Calculated properties

[LDA] Ge₂Sc₂Se₅ in P-3m1, No. 164, ultrathin sheet, 1 layer: cleavage energy Ecl = 0.18 J/m^2